Computed values

Compound	Space group	Case	Functional	Remark	Result
cation–anion codoped Pca2₁ Hf0.5Zr0.5O2 (Y on 6.25% of cation sites, H on 3.12% of anion sites)	-	fully relaxed Hf15Zr15Y2O62H2 supercell, one special quasi-random structure	r²SCAN+rVV10	not checked against measurements	Hill average of the bulk modulus, K_H 214 GPa; shear modulus (Voigt–Reuss–Hill average) 109 GPa
rutile SnO2	#136	P-on-O substitution, total magnetic moment 0 μB for q = +7 and 1 μB for q = +6, metastable configuration at q = +6	HISS	it has rearranged away from the named sites; one charge is never the lowest (negative U); an unsure charge correction; from an extrapolated curve; such values missed their lab check	relaxation energy in charge state +6, from the equilibrium geometry of charge state +7 0.87 eV; Huang–Rhys factor on the q = +6 potential energy surface, starting from the q = +7 structure 31